Compound; Case; Theory; Remark; net GPC (Ir, 100 °C) [atoms/nm²]; net GPC (Ir, 200 °C) [atoms/nm²]; net GPC (Ir, 300 °C) [atoms/nm²]; net GPC (Ir, 400 °C) [atoms/nm²]
Ir(C2H4)2(acac)/CH3OH thermal ALD process for Ir on Ir(100); doses: 10 Pa for 2 s then 100 Pa for 10 s, with 5 s purges, acac: acetylacetonate; a mean-field microkinetic model on RPBE//rev-vdW-DF2 (worse than guessing on published processes); "this model missed its lab check; the precursor already loosens a ligand as it lands; the model has no sink for the precursor's carbon, so any that stays limits growth; no growth of Ir, with solid C favoured; that may be false, as this functional puts deposition too far uphill"; 0.00; 0.00; 0.00; 0.00